[r2SCAN with HSE06 band edges] ordered Ga0.125Al0.875N (space group Cm), Nb_Ga, ordered alloy: most positive stable charge = 2 e, q_min (lowest stable charge state) = -1 e
[HSE06 hybrid DFT] ordered Ga0.75Al0.25P (space group P-43m), Sn_Ga, ordered alloy (remark: a further charge may be stable; this method missed its lab check): most positive stable charge = 1 e, q_min (lowest stable charge state) = 0.00 e
[HSE06 hybrid DFT] lead zirconium oxide PbZrO3 (space group Pbam), Hf_Pb, site 4g, CN = 4 (O), d_avg = 2.50 Å (remark: a further charge may be stable): most positive stable charge = 2 e, q_min (lowest stable charge state) = -1 e
[DD-RSH-CAM] zinc-blende AlP, Pt_Al (remark: a charge may not be stable): most positive stable charge = 2 e, q_min (lowest stable charge state) = -2 e